With PBEsol ΔSCF on r2SCAN+rVV10 geometries, we obtain for a surface Ru atom (bonded to 9 Ru, and to O of the adsorbate; 0.1 Å above the adsorbate-free surface's top heavy atom) beside the adsorbed product of the step MoOCl4 → MoOCl3* + Cl* on bare Ru(0001) slab (surface coverage 0.99 nm⁻²) (remark: its lab check passed, but had no case like this; the product may have lower forms) a Ru 3d5/2 BE (vs. E$_F$, one-point calibration to experiment) of 279.95 eV and a Ru 3d5/2 binding energy shift relative to the substrate peak of -0.05 eV.